Simulation summary

## Na1 Ni4 O8 (P63/mmc)
r2SCAN+U results
remark: the magnetic order is undecided
maximum local magnetic moment: 1.16 μ_B
magnetisation μ0M: 0.08 T
magnitude of the spin polarization at the Fermi level: 100 %
FM stabilisation energy against the most favourable competing order: 0.0 meV per magnetic atom

## Tl3ZrSnSe4I (P21)
r2SCAN+rVV10 results
B0: 22 GPa

## Er7In9O24 (R-3)
LDA results
shear modulus of elasticity: 61 GPa
Young's modulus (Y): 163 GPa

## Co1 Te3 (Pnnm), (001)-oriented surface, spin polarisation off
r2SCAN+rVV10 results
work function Φ: 4.78 eV

## Zn3Ga4N6 (Pnnm)
HSE06, intrinsic part, bands filled at 300 K results
spin-Hall conductivity (SHC) at the HSE06 level: 1 ħ/e S/cm
SHC for spin along the spin-current direction (HSE06): 0 ħ/e S/cm

## Be4 C5 Ti3 (R-3m)
r²SCAN results
volume per atom: 8.5 Å³/atom

## Be3 Si1 Ti2 (P63/mmc)
r²SCAN results
D_calc: 3.63 g/cm^3
formation energy with respect to competing phases: 33 meV per atom
cohesive energy of the solid: 4.68 eV/atom
DOS at EF: 0.49 per eV per atom

## Co1 Mg15 O16 (R-3m), temperature: 300
Boltzmann equation in r2SCAN+U results
average frequency-normalised phonon broadening at 300 K from r2SCAN+U Boltzmann transport calculations: 0.80 %

## Pb3Ta4O13 (R3m)
r²SCAN results
calculated Eg: 3.45 eV

## N4 Os1 Tc7 (P63/mmc)
HSE06 results
calculated Eg: 0.00 eV

## Ge2 O6 Si1 (P42/mnm)
r²SCAN results
B0: 271 GPa

## kyanite (Al2SiO5) (P-1)
HSE06 results
calculated Eg: 7.70 eV
expt.: band gap = 9.4 eV (kyanite, 300 K, normal-incidence specular reflectance)

## C6 Hf1 N3 Sc6 Ta2 (P-3m1)
r²SCAN results
D_calc: 7.23 g/cm^3
formation energy with respect to competing phases: 34 meV per atom
cohesive energy of the solid: 7.16 eV/atom
DOS at EF: 0.13 per eV per atom

## Cu3 Ga4 La1 O12 (Im-3)
r2SCAN+U results
B0: 214 GPa

## Mg3HgTe4 (P-43m)
r2SCAN+rVV10 results
volume per atom: 33.7 Å³/atom

## As3 Ca5 (P63/mcm)
r²SCAN results
volume per atom: 26.4 Å³/atom